Relaxed structures from a DFT study of Zn on Ga's site at the threading edge (a-type) dislocation in GaN (P63mc)

They can include metastable forms and reference structures, such as a clean host or a free molecule. Learned potentials proposed many of the starting structures, and made any amorphous part.

The defect in the dipole's cell (Ga339N340Zn, charge +1), relaxed in r2SCAN:
680
Lattice="27.1054 0 -0.0001 1.511 27.6512 -0.0001 0 0 10.3674" pbc="T T T"
Ga 19.519 1.558 -0.001
Ga 22.86 1.605 -0.001
Ga 26.248 1.753 -0.001
Ga 4.123 4.735 -0.001
Ga 7.865 4.755 -0.001
Ga 17.971 9.801 -0.001
Ga 21.074 9.763 0.001
Ga 24.168 9.842 0.002
Ga 27.197 10.042 0
Ga 19.517 12.53 0.001
Ga 22.581 12.549 0.003
Ga 25.59 12.758 0.001
Ga 1.445 13.058 -0.001
Ga 21.037 15.236 0
Ga 24.018 15.452 0.001
Ga 26.98 15.767 0.003
Ga 12.082 15.868 -0.001
Ga 2.895 15.976 0.002
Ga 9.048 16.019 0
Ga 5.969 16.06 0
Ga 16.739 18.421 0.001
Ga 25.324 18.479 0.009
Ga 13.706 18.61 0
Ga 1.267 18.687 0.005
Ga 4.376 18.799 0.002
Ga 7.508 18.819 0.001
Ga 10.627 18.751 0
Ga 18.869 21.116 0.013
Ga 2.65 21.492 0
Ga 5.891 21.559 0
Ga 21.021 23.714 0.008
Ga 17.528 23.902 0.007
Ga 24.539 23.917 0.008
Ga 14.145 24.081 -0.001
Ga 27.946 24.104 0.002
Ga 4.196 24.244 0
Ga 7.507 24.285 -0.001
Ga 19.341 26.502 0.001
Ga 22.717 26.502 0.002
Ga 15.938 26.666 0.002
Ga 26.138 26.667 0.003
Ga 2.442 26.843 0.001
Ga 12.552 26.841 0
N 5.211 7.799 1.949
N 6.78 7.811 1.95
N 17.975 9.809 1.944
N 21.078 9.769 1.944
N 24.173 9.85 1.944
N 14.905 9.956 1.945
N 27.211 10.054 1.943
N 11.877 10.151 1.943
N 3.034 10.38 1.923
N 8.942 10.424 1.922
N 5.987 10.655 1.898
N 19.525 12.543 1.936
N 22.578 12.562 1.937
N 16.504 12.703 1.939
N 25.579 12.775 1.941
N 13.511 12.923 1.942
N 1.432 13.073 1.938
N 10.534 13.143 1.936
N 4.436 13.3 1.929
N 7.526 13.321 1.928
N 21.045 15.246 1.922
N 18.052 15.415 1.93
N 24.012 15.466 1.935
N 15.092 15.693 1.942
N 26.964 15.789 1.945
N 12.092 15.887 1.941
N 2.88 15.996 1.941
N 9.059 16.037 1.939
N 5.968 16.075 1.939
N 19.622 18.036 1.89
N 22.444 18.102 1.918
N 16.722 18.45 1.942
N 13.7 18.627 1.943
N 1.269 18.7 1.947
N 4.376 18.805 1.946
N 7.51 18.824 1.945
N 10.63 18.761 1.944
N 18.686 21.181 1.925
N 15.518 21.308 1.946
N 19.521 1.532 1.964
N 16.19 1.59 1.965
N 22.857 1.573 1.965
N 12.816 1.748 1.964
N 26.248 1.721 1.964
N 2.559 1.907 1.966
N 9.42 1.925 1.966
N 5.994 2.086 1.973
N 17.88 4.278 1.958
N 21.165 4.262 1.958
N 24.473 4.332 1.96
N 14.583 4.372 1.959
N 0.731 4.492 1.962
N 11.24 4.537 1.962
N 4.168 4.707 1.971
N 7.816 4.728 1.971
N 19.523 7.005 1.952
N 22.735 7.025 1.953
N 16.32 7.073 1.952
N 25.957 7.14 1.953
N 13.118 7.215 1.954
N 2.093 7.361 1.951
N 9.89 7.417 1.951
N 25.334 18.5 1.951
N 23.308 21.147 1.957
N 26.543 21.346 1.95
N 12.329 21.449 1.951
N 2.662 21.483 1.954
N 9.117 21.538 1.952
N 5.894 21.551 1.953
N 21.031 23.651 1.989
N 17.52 23.892 1.972
N 24.534 23.88 1.975
N 14.142 24.064 1.961
N 27.945 24.077 1.964
N 4.193 24.221 1.961
N 10.811 24.21 1.96
N 7.506 24.267 1.96
N 19.35 26.467 1.972
N 22.712 26.463 1.973
N 15.94 26.64 1.966
N 26.133 26.628 1.967
N 2.438 26.81 1.964
N 12.554 26.815 1.963
N 5.829 26.965 1.966
N 9.179 26.966 1.966
Ga 17.847 0.682 2.592
Ga 21.192 0.679 2.592
Ga 14.468 0.832 2.592
Ga 24.583 0.823 2.593
Ga 0.888 0.999 2.593
Ga 11.082 1.006 2.592
Ga 4.308 1.17 2.59
Ga 7.68 1.173 2.59
Ga 16.213 3.441 2.591
Ga 19.519 3.383 2.591
Ga 22.831 3.423 2.591
Ga 12.877 3.591 2.591
Ga 26.187 3.563 2.591
Ga 2.485 3.75 2.595
Ga 9.496 3.771 2.595
Ga 5.995 3.966 2.596
Ga 17.905 6.121 2.591
Ga 21.135 6.104 2.591
Ga 14.681 6.217 2.59
Ga 24.376 6.173 2.591
Ga 0.532 6.329 2.59
Ga 11.446 6.38 2.589
Ga 3.821 6.532 2.59
Ga 8.173 6.556 2.591
Ga 19.517 8.841 2.593
Ga 16.397 8.913 2.593
Ga 22.652 8.86 2.594
Ga 25.762 8.974 2.595
Ga 13.32 9.059 2.593
Ga 1.703 9.186 2.595
Ga 10.29 9.25 2.594
Ga 4.611 9.556 2.587
Ga 7.378 9.574 2.587
Ga 17.973 11.636 2.593
Ga 21.057 11.591 2.594
Ga 24.138 11.674 2.596
Ga 14.942 11.798 2.591
Ga 27.155 11.893 2.593
Ga 11.946 12.002 2.59
Ga 3.008 12.2 2.591
Ga 8.973 12.245 2.589
Ga 5.988 12.411 2.589
Ga 19.505 14.348 2.592
Ga 22.581 14.362 2.599
Ga 16.495 14.532 2.589
Ga 25.586 14.598 2.594
Ga 13.527 14.771 2.588
Ga 1.437 14.901 2.593
Ga 10.531 14.974 2.589
Ga 4.446 15.102 2.593
Ga 7.508 15.124 2.591
Ga 21.023 17.008 2.599
Ga 18.062 17.225 2.578
Ga 24.022 17.257 2.597
Ga 15.143 17.539 2.589
Ga 26.932 17.62 2.598
Ga 12.123 17.724 2.589
Ga 2.857 17.817 2.594
Ga 5.951 17.895 2.592
Ga 9.056 17.86 2.59
Ga 17.009 20.288 2.574
Ga 25.078 20.317 2.592
Ga 13.873 20.458 2.584
Ga 28.211 20.521 2.591
Ga 4.302 20.631 2.59
Ga 10.698 20.591 2.587
Ga 7.505 20.653 2.589
Ga 19.167 22.932 2.602
Ga 22.869 22.964 2.611
Ga 15.767 23.133 2.586
Ga 26.309 23.168 2.595
Ga 2.559 23.314 2.591
Ga 12.436 23.282 2.587
Ga 5.864 23.385 2.589
Ga 9.145 23.373 2.588
Ga 21.026 25.564 2.594
Ga 17.597 25.729 2.592
Ga 24.465 25.731 2.592
Ga 14.205 25.9 2.591
Ga 27.883 25.913 2.593
Ga 4.167 26.062 2.591
Ga 7.506 26.111 2.59
Ga 10.837 26.053 2.59
Zn 19.661 19.758 2.681
Ga 22.32 19.772 2.692
N 17.91 6.127 4.544
N 21.128 6.112 4.544
N 14.707 6.218 4.542
N 24.35 6.179 4.543
N 0.45 6.322 4.54
N 11.531 6.367 4.54
N 3.564 6.49 4.52
N 8.436 6.512 4.52
N 19.515 8.84 4.537
N 16.401 8.905 4.536
N 22.645 8.859 4.537
N 13.339 9.044 4.535
N 25.744 8.966 4.535
N 1.664 9.167 4.53
N 10.332 9.227 4.531
N 4.539 9.541 4.5
N 7.453 9.559 4.5
N 17.967 11.628 4.532
N 21.057 11.589 4.533
N 24.143 11.668 4.533
N 14.937 11.784 4.533
N 27.16 11.881 4.533
N 11.943 11.982 4.533
N 3.004 12.196 4.522
N 8.979 12.239 4.522
N 5.989 12.376 4.51
N 19.501 14.342 4.523
N 22.592 14.361 4.528
N 16.495 14.527 4.528
N 25.592 14.595 4.532
N 13.521 14.752 4.533
N 1.442 14.892 4.532
N 10.525 14.963 4.531
N 4.452 15.087 4.527
N 7.5 15.109 4.527
N 21.047 17.004 4.512
N 18.096 17.245 4.511
N 23.992 17.284 4.522
N 15.16 17.524 4.534
N 26.914 17.614 4.54
N 12.128 17.713 4.536
N 2.851 17.81 4.537
N 5.947 17.889 4.536
N 9.052 17.853 4.536
N 21.83 19.871 4.544
N 17.159 20.259 4.537
N 24.917 20.306 4.543
N 13.919 20.455 4.544
N 28.166 20.523 4.548
N 4.288 20.637 4.545
N 10.709 20.593 4.544
N 7.502 20.658 4.544
N 17.845 0.702 4.559
N 21.195 0.701 4.559
N 14.47 0.854 4.556
N 24.583 0.851 4.556
N 0.886 1.028 4.557
N 11.084 1.029 4.557
N 4.312 1.203 4.561
N 7.675 1.203 4.561
N 19.518 3.398 4.552
N 22.829 3.442 4.552
N 16.215 3.456 4.552
N 12.886 3.604 4.552
N 26.178 3.583 4.552
N 2.471 3.764 4.559
N 9.511 3.781 4.559
N 5.995 4.026 4.572
N 20.264 19.86 4.563
N 19.215 22.95 4.574
N 22.852 22.962 4.578
N 15.789 23.133 4.556
N 26.289 23.171 4.562
N 2.55 23.33 4.554
N 12.443 23.294 4.552
N 5.86 23.401 4.551
N 9.146 23.386 4.55
N 21.031 25.585 4.57
N 17.604 25.746 4.561
N 24.463 25.757 4.56
N 14.209 25.92 4.556
N 27.879 25.938 4.557
N 4.168 26.089 4.556
N 7.505 26.132 4.555
N 10.834 26.077 4.556
Ga 4.886 7.716 5.084
Ga 7.111 7.734 5.085
Ga 16.185 1.618 5.183
Ga 19.519 1.559 5.183
Ga 22.86 1.606 5.183
Ga 12.816 1.772 5.182
Ga 26.249 1.754 5.183
Ga 2.556 1.935 5.183
Ga 9.425 1.948 5.182
Ga 5.995 2.121 5.179
Ga 17.879 4.294 5.18
Ga 21.162 4.28 5.181
Ga 14.588 4.388 5.178
Ga 24.467 4.352 5.179
Ga 0.713 4.507 5.177
Ga 11.26 4.548 5.176
Ga 4.123 4.735 5.183
Ga 7.865 4.755 5.183
Ga 19.521 7.01 5.181
Ga 22.721 7.031 5.181
Ga 16.331 7.074 5.179
Ga 25.913 7.142 5.179
Ga 13.164 7.212 5.177
Ga 1.948 7.351 5.178
Ga 10.041 7.404 5.178
Ga 17.971 9.802 5.184
Ga 21.074 9.764 5.185
Ga 24.168 9.842 5.186
Ga 14.908 9.944 5.182
Ga 27.197 10.042 5.184
Ga 11.894 10.135 5.181
Ga 3.014 10.377 5.178
Ga 8.968 10.42 5.177
Ga 5.99 10.578 5.165
Ga 19.517 12.532 5.187
Ga 22.582 12.549 5.19
Ga 16.495 12.691 5.182
Ga 25.592 12.757 5.186
Ga 13.501 12.9 5.181
Ga 1.446 13.058 5.183
Ga 10.527 13.129 5.181
Ga 4.453 13.269 5.181
Ga 7.515 13.291 5.18
Ga 21.038 15.233 5.195
Ga 18.052 15.415 5.183
Ga 24.023 15.449 5.194
Ga 15.081 15.668 5.182
Ga 26.982 15.766 5.189
Ga 12.083 15.868 5.183
Ga 2.896 15.976 5.186
Ga 9.048 16.019 5.183
Ga 5.97 16.059 5.184
Ga 19.651 18.077 5.203
Ga 22.426 18.071 5.225
Ga 16.742 18.422 5.183
Ga 25.329 18.476 5.201
Ga 13.708 18.61 5.184
Ga 1.27 18.686 5.191
Ga 4.377 18.799 5.186
Ga 7.508 18.819 5.184
Ga 10.628 18.751 5.184
Ga 18.853 21.138 5.197
Ga 23.239 21.169 5.219
Ga 15.584 21.293 5.181
Ga 26.501 21.341 5.191
Ga 2.652 21.492 5.185
Ga 9.121 21.543 5.182
Ga 12.345 21.45 5.181
Ga 5.892 21.559 5.183
Ga 21.023 23.718 5.205
Ga 17.523 23.909 5.192
Ga 24.546 23.929 5.198
Ga 14.144 24.081 5.184
Ga 27.949 24.105 5.188
Ga 4.197 24.244 5.184
Ga 10.809 24.228 5.182
Ga 7.507 24.285 5.183
Ga 19.341 26.503 5.186
Ga 22.717 26.504 5.187
Ga 15.937 26.668 5.186
Ga 26.14 26.67 5.187
Ga 2.443 26.843 5.185
Ga 12.552 26.841 5.183
Ga 5.835 26.993 5.182
Ga 9.175 26.992 5.182
N 19.52 1.533 7.148
N 16.191 1.59 7.148
N 22.857 1.575 7.149
N 12.816 1.747 7.147
N 26.249 1.724 7.148
N 2.559 1.908 7.15
N 9.421 1.925 7.15
N 17.88 4.278 7.142
N 21.164 4.263 7.142
N 24.473 4.333 7.143
N 14.584 4.373 7.143
N 0.731 4.493 7.146
N 11.24 4.537 7.146
N 19.523 7.006 7.136
N 22.734 7.027 7.136
N 16.321 7.074 7.136
N 25.957 7.142 7.137
N 13.118 7.215 7.137
N 2.094 7.361 7.135
N 9.89 7.417 7.135
N 5.212 7.799 7.133
N 6.78 7.811 7.133
N 17.976 9.813 7.128
N 21.078 9.774 7.128
N 24.172 9.854 7.129
N 14.905 9.957 7.129
N 27.211 10.054 7.127
N 11.877 10.15 7.127
N 3.034 10.38 7.107
N 8.942 10.424 7.106
N 5.987 10.655 7.082
N 19.526 12.554 7.121
N 22.574 12.574 7.123
N 16.504 12.705 7.123
N 25.581 12.774 7.125
N 13.51 12.921 7.126
N 1.434 13.071 7.122
N 10.534 13.142 7.12
N 4.436 13.299 7.112
N 7.526 13.32 7.112
N 21.039 15.282 7.11
N 18.05 15.426 7.114
N 24.021 15.471 7.123
N 15.088 15.69 7.125
N 26.97 15.786 7.129
N 12.091 15.886 7.124
N 2.883 15.995 7.124
N 9.059 16.037 7.122
N 5.969 16.074 7.123
N 19.577 18.103 7.107
N 22.486 18.125 7.117
N 16.702 18.445 7.121
N 25.356 18.501 7.135
N 13.691 18.626 7.126
N 1.279 18.699 7.131
N 4.38 18.805 7.13
N 7.51 18.824 7.129
N 10.626 18.761 7.128
N 18.601 21.156 7.121
N 23.457 21.176 7.134
N 15.502 21.302 7.132
N 26.568 21.341 7.14
N 12.322 21.449 7.134
N 2.671 21.484 7.138
N 9.116 21.538 7.136
N 5.896 21.552 7.137
N 14.14 24.064 7.145
N 27.95 24.08 7.148
N 4.195 24.222 7.145
N 10.81 24.211 7.143
N 7.506 24.268 7.144
N 2.44 26.812 7.148
N 12.555 26.815 7.147
N 5.829 26.966 7.15
N 9.18 26.967 7.149
N 5.994 2.086 7.157
N 4.168 4.707 7.154
N 7.816 4.728 7.155
N 21.033 23.645 7.176
N 17.517 23.888 7.155
N 24.55 23.901 7.16
N 19.35 26.465 7.156
N 22.713 26.464 7.157
N 15.941 26.639 7.15
N 26.137 26.635 7.151
Ga 19.907 19.926 7.693
Ga 22.137 19.95 7.691
Ga 17.847 0.681 7.776
Ga 21.191 0.679 7.776
Ga 14.469 0.831 7.776
Ga 24.585 0.826 7.777
Ga 0.889 1.001 7.777
Ga 11.083 1.006 7.776
Ga 4.308 1.171 7.774
Ga 7.68 1.173 7.774
Ga 16.214 3.441 7.774
Ga 19.518 3.383 7.775
Ga 22.831 3.424 7.775
Ga 12.878 3.591 7.774
Ga 26.187 3.564 7.775
Ga 2.485 3.75 7.779
Ga 9.496 3.771 7.778
Ga 5.995 3.967 7.779
Ga 17.905 6.122 7.775
Ga 21.134 6.105 7.775
Ga 14.682 6.218 7.773
Ga 24.376 6.174 7.774
Ga 0.532 6.33 7.773
Ga 11.446 6.38 7.772
Ga 3.821 6.532 7.774
Ga 8.173 6.556 7.775
Ga 19.518 8.843 7.777
Ga 16.398 8.914 7.777
Ga 22.651 8.862 7.778
Ga 25.761 8.976 7.779
Ga 13.321 9.059 7.777
Ga 1.703 9.185 7.779
Ga 10.29 9.25 7.778
Ga 4.611 9.555 7.771
Ga 7.378 9.574 7.77
Ga 17.976 11.642 7.776
Ga 21.057 11.598 7.778
Ga 24.135 11.681 7.779
Ga 14.942 11.799 7.775
Ga 27.155 11.893 7.776
Ga 11.945 12.001 7.773
Ga 3.009 12.199 7.775
Ga 8.973 12.245 7.773
Ga 5.989 12.41 7.773
Ga 19.507 14.364 7.776
Ga 22.577 14.383 7.779
Ga 16.496 14.535 7.772
Ga 25.586 14.6 7.778
Ga 13.525 14.768 7.772
Ga 1.44 14.899 7.777
Ga 10.53 14.973 7.773
Ga 4.447 15.101 7.777
Ga 7.508 15.123 7.775
Ga 21.033 17.07 7.769
Ga 18.05 17.24 7.771
Ga 24.02 17.28 7.785
Ga 15.133 17.535 7.772
Ga 26.939 17.619 7.781
Ga 12.118 17.722 7.773
Ga 2.862 17.815 7.778
Ga 5.953 17.894 7.775
Ga 9.054 17.86 7.774
Ga 16.987 20.266 7.775
Ga 25.078 20.315 7.789
Ga 13.863 20.457 7.768
Ga 28.22 20.521 7.775
Ga 4.306 20.631 7.773
Ga 10.695 20.591 7.771
Ga 7.505 20.653 7.772
Ga 19.158 22.924 7.784
Ga 22.897 22.947 7.787
Ga 15.763 23.125 7.769
Ga 26.314 23.164 7.774
Ga 2.561 23.314 7.774
Ga 12.434 23.282 7.77
Ga 5.865 23.385 7.773
Ga 9.145 23.373 7.772
Ga 21.029 25.558 7.778
Ga 17.597 25.726 7.778
Ga 24.47 25.739 7.78
Ga 14.205 25.9 7.775
Ga 27.884 25.915 7.777
Ga 4.167 26.063 7.775
Ga 7.506 26.112 7.773
Ga 10.837 26.053 7.773
N 17.845 0.701 9.743
N 21.195 0.7 9.743
N 24.583 0.85 9.74
N 14.47 0.853 9.74
N 0.886 1.028 9.741
N 11.084 1.028 9.74
N 4.312 1.203 9.745
N 7.675 1.203 9.745
N 19.518 3.398 9.736
N 22.829 3.442 9.736
N 16.215 3.456 9.735
N 12.886 3.604 9.735
N 26.178 3.582 9.736
N 2.471 3.764 9.743
N 9.511 3.781 9.743
N 17.91 6.127 9.728
N 21.128 6.112 9.728
N 14.707 6.217 9.726
N 24.35 6.179 9.727
N 0.45 6.321 9.723
N 11.531 6.366 9.723
N 3.564 6.49 9.704
N 8.436 6.512 9.704
N 19.515 8.839 9.721
N 16.4 8.905 9.72
N 22.645 8.858 9.721
N 13.339 9.043 9.719
N 25.745 8.966 9.719
N 1.664 9.167 9.714
N 10.332 9.226 9.714
N 4.539 9.541 9.683
N 7.453 9.559 9.683
N 17.966 11.627 9.715
N 21.057 11.587 9.716
N 24.143 11.667 9.716
N 14.937 11.783 9.717
N 27.159 11.881 9.717
N 11.942 11.982 9.717
N 3.004 12.196 9.706
N 8.979 12.239 9.705
N 5.989 12.376 9.694
N 19.499 14.34 9.706
N 22.59 14.359 9.709
N 16.493 14.524 9.711
N 25.59 14.595 9.717
N 13.52 14.751 9.718
N 1.442 14.893 9.717
N 10.525 14.963 9.714
N 4.451 15.087 9.711
N 7.5 15.108 9.71
N 21.041 16.998 9.681
N 18.084 17.238 9.699
N 23.987 17.285 9.717
N 15.156 17.522 9.719
N 26.912 17.615 9.725
N 12.126 17.713 9.72
N 2.85 17.81 9.722
N 5.947 17.889 9.72
N 9.051 17.852 9.72
N 20.242 19.848 9.735
N 21.805 19.861 9.744
N 17.148 20.254 9.734
N 13.915 20.455 9.729
N 28.165 20.524 9.735
N 4.287 20.637 9.73
N 10.708 20.593 9.728
N 7.502 20.658 9.728
N 15.789 23.133 9.739
N 26.289 23.172 9.743
N 2.549 23.33 9.738
N 12.443 23.294 9.735
N 5.86 23.401 9.735
N 9.145 23.387 9.734
N 17.605 25.743 9.745
N 24.462 25.753 9.748
N 14.209 25.92 9.74
N 27.879 25.938 9.741
N 4.167 26.089 9.74
N 7.505 26.133 9.738
N 10.834 26.077 9.739
N 5.995 4.026 9.756
N 24.911 20.309 9.751
N 19.215 22.943 9.75
N 22.85 22.954 9.76
N 21.031 25.585 9.754
Ga 4.886 7.716 10.267
Ga 7.111 7.734 10.269
Ga 5.99 10.578 10.349
Ga 22.407 18.105 10.349
Ga 16.185 1.617 10.366
Ga 12.816 1.772 10.366
Ga 2.556 1.934 10.366
Ga 9.425 1.948 10.366
Ga 5.995 2.121 10.363
Ga 17.879 4.293 10.364
Ga 21.162 4.28 10.364
Ga 14.588 4.387 10.362
Ga 24.467 4.352 10.363
Ga 0.712 4.507 10.361
Ga 11.26 4.547 10.359
Ga 19.521 7.009 10.364
Ga 22.721 7.03 10.364
Ga 16.331 7.074 10.363
Ga 25.913 7.142 10.362
Ga 13.163 7.212 10.36
Ga 1.948 7.351 10.362
Ga 10.041 7.404 10.361
Ga 14.908 9.944 10.365
Ga 11.894 10.134 10.365
Ga 3.014 10.377 10.361
Ga 8.968 10.42 10.36
Ga 16.494 12.689 10.365
Ga 13.501 12.9 10.364
Ga 10.527 13.129 10.364
Ga 4.452 13.269 10.365
Ga 7.515 13.291 10.364
Ga 18.051 15.413 10.364
Ga 15.081 15.667 10.365
Ga 19.646 18.081 10.357
Ga 23.175 21.133 10.366
Ga 15.583 21.293 10.359
Ga 26.492 21.341 10.363
Ga 9.12 21.544 10.366
Ga 12.344 21.451 10.365
Ga 10.809 24.228 10.366
Ga 5.835 26.993 10.366
Ga 9.175 26.992 10.365
